r2SCAN+rVV10 run on film of LaCu₂ (10-11) on AlInN₂ (010) [wurtzite (10-10)] finished: minimum atom–atom distance between film and substrate = 2.26 Å, interface dipole (ID) = -1.11 eV
r2SCAN+rVV10 run on film of Al (100) on CoO (100) finished: minimum atom–atom distance between film and substrate = 1.82 Å, interface dipole (ID) = 0.55 eV
r2SCAN+rVV10 run on P6/mmm YSi2(10-10) on Imma MgB7(010) finished: minimum atom–atom distance between film and substrate = 2.05 Å, interface dipole (ID) = 1.02 eV
r2SCAN+rVV10 run on film of Au (110) on Y₂Ti₂O₇ (110) finished: minimum atom–atom distance between film and substrate = 2.27 Å, interface dipole (ID) = 1.04 eV
r2SCAN+rVV10 run on film of TaS₂ (0001) on Si₃Ge (110) [diamond structure (100)] finished: minimum atom–atom distance between film and substrate = 2.14 Å, interface dipole (ID) = 1.61 eV
r2SCAN+rVV10 run on film of cubic TaN (100) on cubic C (111) finished: minimum atom–atom distance between film and substrate = 1.49 Å
r2SCAN+rVV10 run on film of Pd (100) on PrN (100) finished: minimum atom–atom distance between film and substrate = 2.16 Å, interface dipole (ID) = 2.10 eV
r2SCAN+rVV10 run on film of Cu₆Sn₅ (001) on CdTe (110) finished: minimum atom–atom distance between film and substrate = 2.52 Å, interface dipole (ID) = -0.08 eV
r2SCAN+rVV10 run on Pmn21 WTe2(001) on Pnma Sr2Sn(101) finished: minimum atom–atom distance between film and substrate = 3.00 Å, interface dipole (ID) = 1.67 eV
r2SCAN+rVV10 run on film of hexagonal NbN (10-11) on MgNb₂O₆ (100) finished: minimum atom–atom distance between film and substrate = 1.90 Å, interface dipole (ID) = 0.91 eV
r2SCAN+rVV10 run on film of VN (100) on PtP₂ (100) finished: minimum atom–atom distance between film and substrate = 2.46 Å, interface dipole (ID) = -1.83 eV
r2SCAN+rVV10 run on film of Mn₂Au (001) on Ca₃Ti₂O₇ (100) finished: minimum atom–atom distance between film and substrate = 1.93 Å, interface dipole (ID) = 2.32 eV